Within PBE, KNbO3 (P4mm) (-1.6% biaxial strain in the (001) plane) (remark: doubtful) is found to have a static dielectric constant ε0 of 98.9. As measured, unstrained KNbO3 (perovskite, Amm2) has a static permittivity of 700 (298 K). Within PET-OMat-S+D3(BJ) (machine-learned potential), ordered Ga₀.₆₂₅Al₀.₃₇₅Se (P3m1) is found to have a c44 of 8.31 GPa and a Poisson's ratio νH in the Hill approximation of 0.248.